Calculated properties

According to r2SCAN meta-GGA, the (110) surface of ReAlSi (I4mm, no. 107) has a work function Φ of 4.4 eV.
At the DFT (PBEsol) level, Li3CaMg2C3P3 (P-3m1, no. 164) shows a mass density of 2.03 g/cm3, an E_hull (compound itself excluded from the hull) of 63 meV/atom and a Fermi-level density of states of 0.27 per eV per atom.
According to HSE06 hybrid DFT, Y2AlTe2Cl5 (C2/m, no. 12) has a calculated band gap of 3.2 eV.
According to r2SCAN+rVV10, the (100) surface of ThCu5Sn (Pnma, no. 62) has a work function Φ of 3.4 eV.
At the r2SCAN+rVV10 level, Lu2IrIn (Fm-3m, no. 225) shows a bulk modulus B0 of 114 GPa.
According to r2SCAN meta-GGA, NaLa2AuO6 (P21/c, no. 14) has a magnetic moment per atom of 0.0 μ_B/atom.
According to r2SCAN meta-GGA, the (201) surface of Ra2Pb (Pnma, no. 62) has a work function Φ of 2.7 eV.
At the r2SCAN meta-GGA level, Sr2Fe2O5 (Pbam, no. 55) shows a magnetic moment per atom of 0.0 μ_B/atom.
According to DFT (PBEsol), Hf2ReB2 (P4/mbm, no. 127) has a mean atomic volume of 13 A^3/atom.
According to HSE06+D3, Mg3BiSb (R3m, no. 160) has a calculated band gap of 0.7 eV.
At the r2SCAN meta-GGA level, KNa5AlAs3 (P21/c, no. 14) shows a bulk modulus B0 of 24 GPa.
According to r2SCAN+U+rVV10, spinel Ni2GeO4 has a mass density of 6.08 g/cm3 and an E_hull (compound itself excluded from the hull) of -43 meV/atom.
At the r2SCAN meta-GGA level, CaAl2Si2O8 (P-3c1, no. 165) shows a mass density of 2.77 g/cm3, an E_hull (compound itself excluded from the hull) of 1 meV/atom and a cohesive energy (E_coh) of 6.43 eV atom⁻¹. In experiments on CaAl2Si2O8 (anorthite, triclinic, P-1), the density is 2.76 g/cm³.
At the strained cells' stresses (r2SCAN+rVV10) level, Ga2Te5 (C2/m, no. 12) (temperature: 600, bands: hse06, carriers: holes, doping: 19) shows a longitudinal elastic stiffness given to AMSET of 40 GPa.
According to r2SCAN+rVV10, Ba5Zr2Ti2WN10 (P4, no. 75) has a mass density of 6.38 g/cm3, an E_hull (compound itself excluded from the hull) of 106 meV/atom, a cohesive energy (E_coh) of 5.88 eV atom⁻¹ and a Fermi-level density of states of 0.38 per eV per atom.
According to r2SCAN meta-GGA, the (011) surface of ReMn2B (Cmcm, no. 63) has a work function Φ of 4.7 eV.
At the r2SCAN meta-GGA level, the (20-21) surface of Ta5Nb2 (P6/mmm) shows a work function Φ of 4.1 eV.
According to HSE06 hybrid DFT, Mg2ZnF6 (P42/mnm, no. 136) has a calculated band gap of 8.0 eV.
According to r2SCAN meta-GGA, Zr6PtPb2 (P-62m, no. 189) has a r2SCAN logarithmically averaged phonon energy ħω_log of 11.0 meV, a r2SCAN London penetration depth λL in the clean limit of 68 nm, a coherence length ξ of the defect-free superconductor of 297 nm, a relative spread of the superconducting gap Δk across the Fermi surface in r2SCAN of 49 % and an electron–phonon coupling constant times mean square phonon energy in r2SCAN of 101 meV².
According to r2SCAN meta-GGA, the (001) surface of AgSe (Pbca, no. 61) has a VBM depth below vacuum of 5.0 eV.
At the r2SCAN meta-GGA level, CoN (F-43m) shows a mean atomic volume of 10 A^3/atom.
According to r2SCAN meta-GGA, ScAsS (P3m1, no. 156) has a mass density of 4.00 g/cm3, an E_hull (compound itself excluded from the hull) of 94 meV/atom, a cohesive energy (E_coh) of 4.76 eV atom⁻¹ and a Fermi-level density of states of 0.27 per eV per atom.
At the r2SCANh level, MgTiMoO6 (P21212, no. 18) shows a magnetic moment per atom of 0.0 μ_B/atom.
At the r2SCAN meta-GGA level, Li3CuS8 (R-3, no. 148) shows a magnetic moment per atom of 0.0 μ_B/atom.
At the r2SCAN meta-GGA level, FeAl3 (P42/mnm) shows a mass density of 3.73 g/cm3, an E_hull (compound itself excluded from the hull) of 19 meV/atom and a cohesive energy (E_coh) of 4.07 eV atom⁻¹. In the lab, FeAl3 (C2/m) shows a density of 3.896 g/cm³.
According to r2SCAN+rVV10, Mg2BeTeSe2 (Imm2, no. 44) has a shear modulus G of 22 GPa and an elastic modulus (E) of 58 GPa.
At the r2SCAN+rVV10 level, the (112) surface of Hf2Au3 (I4/mmm, no. 139) shows a surface energy of 1.8 J/m².
At the r2SCAN meta-GGA level, γ-Y2Si2O7 (P21/c) shows a heat of formation of -3.5 eV atom⁻¹.
According to r2SCAN meta-GGA, Zn5Ga (P-6m2, no. 187) has a heat of formation of 0.1 eV atom⁻¹.
According to r2SCAN meta-GGA, ScMoReC3 (P63mc, no. 186) has a magnetic moment per atom of 0.0 μ_B/atom.
According to r2SCAN, with independent particles, TaWAs2 (P-6m2, no. 187) has a k_film(193 nm) of 2.77, an index of refraction of the film at 193 nm of 2.47 and a thickness needed to block 193 nm light to OD 3 of 37 nm.
At the r2SCAN meta-GGA level, Dy2Se3 (Pnma, no. 62) shows a mass density of 7.63 g/cm3 and an E_hull (compound itself excluded from the hull) of 30 meV/atom.